Q: What does HSE06 on r2SCAN geometries give for an O atom (bonded to 2 Ga and 2 Zn; 3.14 Å from the defect) at an O vacancy (charge 0; the missing O was bonded to 1 In and 3 Ga; nearest metals Ga at 1.8 Å, Ga at 2.3 Å, Ga at 2.3 Å, In at 2.4 Å and Ga at 3.6 Å) in amorphous InGaZnO$_4$ (remark: such values missed their lab check; a learned potential made the glass; it may ionize in a larger cell)?
A: The electric quadrupole coupling constant C_Q of the O-17 nucleus is -4.43 MHz.